DFT results

1. rhombohedral Ba₂Pd₃O₈ (R3̄m): r²SCAN bulk modulus K 111 GPa
2. hexagonal Ti₃Se₄ (P6₃/m): PBEsol bulk modulus K 68 GPa
3. monoclinic CuSi₄O₈N₂Cl (P2₁/m): r²SCAN+rVV10 bulk modulus K 44 GPa
4. monoclinic Gd₃Ti₄SbO₁₄ (P2₁): r²SCAN+U bulk modulus K 151 GPa
5. YBeGe2 (Cmcm): r²SCAN+rVV10 bulk modulus K 87 GPa
6. triclinic Li₆Zn₂Ta₅Sb₅O₃₀ (P1): r²SCAN bulk modulus K 154 GPa
7. full-Heusler Li₂TlBi: r²SCAN+rVV10 bulk modulus K 33 GPa
8. rhombohedral Ni₂Be₃Si (R3̄m): r²SCAN bulk modulus K 171 GPa
9. cubic ordered Mg₀.₇₅Cd₀.₂₅Te (P4̄3m): r²SCAN+rVV10 bulk modulus K 40 GPa
10. tetragonal MgTiTeO₆ (P4₂nm): r²SCAN+U bulk modulus K 185 GPa
11. monoclinic ZnGaTiN₃ (P2₁): r²SCAN bulk modulus K 180 GPa
12. trigonal Ir₉Si₅ (P3̄m1): r²SCAN bulk modulus K 272 GPa